PBEsol predicts that the band of the Si-O stretch of OH bonded to Ru and Si (one mode per cell) at the reacting site after the step O-H* + Ru(EtCp)(dmpd) → O-Ru(EtCp)* + Hdmpd (dmpd = 2,4-dimethylpentadienyl) on α-cristobalite SiO2(101) slab bearing 4.9 single silanols (≡Si-OH) per square nanometer of surface (supercell cross-section 1.6 nm²) (remark: such values missed their lab check in r2SCAN+rVV10; the product may have lower forms) has a harmonic frequency ω of 834 cm⁻¹.
r²SCAN+rVV10 gives the band of the C-H stretch of CH bonded to two C and Ru (5 modes per cell) at the reacting site after the step RuCp2 → Ru(C5H5)* + C5H5* on bare Ir(111) (1.0 nm² cell) (remark: such values missed their lab check in r2SCAN+rVV10; the product may have lower forms) an intensity-weighted harmonic frequency ΣI_iω_i/ΣI_i of 3236 cm⁻¹, a fundamental frequency in the Morse oscillator model of 3111 cm⁻¹ and a harmonic wavenumber after deuteration (H → D) of 2407 cm⁻¹.
r²SCAN+rVV10 predicts that the band of the wag of GeH2 bonded to Ge (mixed with the rock of GeH2 bonded to Ge; the lower in wavenumber of 2 such; one mode per cell) at the reacting site after the step Ge2H6(g) → Ge2H5* + H* (at the two atoms of one dimer (bare Ge and bare Ge)) on clean Si(001)-(2×1) surface (supercell cross-section 2.4 nm²) (remark: the product may have lower forms) has a harmonic frequency ω of 486 cm⁻¹ and a harmonic wavenumber after deuteration (H → D) of 348 cm⁻¹.
HSE06 at r²SCAN's lattice gives P on Si's site next to interstitial O in beta-Si3N4 (space group P63/m) (charge 0, Cs symmetry, local vibrational mode: the highest of 3, mainly a stretch of P-O) a harmonic frequency ω of 1211 cm⁻¹.
rev-vdW-DF2 gives the band of the Hf-O stretch of OH bonded to Hf (one mode per cell) at the reacting site before the step O-H* + O-Hf(OH)3* → (O)2Hf(OH)2* + H2O (earlier: HfCl4 binds at O-H and loses Cl as HCl, then H2O replaces the grafted group's Cl with OH, releasing HCl (three times)) on hydroxylated m-HfO2(-111) with 2.3 terminal and 2.3 bridging OH groups per nm² (supercell cross-section 1.3 nm²) (remark: such values missed their lab check in r2SCAN+rVV10) a harmonic frequency ω of 688 cm⁻¹.
r²SCAN+rVV10 gives the band of the rock of CH3 bonded to Si (mixed with the antisymmetric Si-C stretch of CH3 bonded to Si; the 3rd highest in wavenumber of 3 such; 3 modes per cell) at the reacting site after the step SiMe3(NMe2) → SiMe3* + NMe2* on Mo(110), with half a layer of O in threefold hollows (2×1) (1.1 nm² cell) (remark: such values missed their lab check in r2SCAN+rVV10; the product may have lower forms) an intensity-weighted harmonic frequency ΣI_iω_i/ΣI_i of 674 cm⁻¹ and a harmonic wavenumber after deuteration (H → D) of 530 cm⁻¹.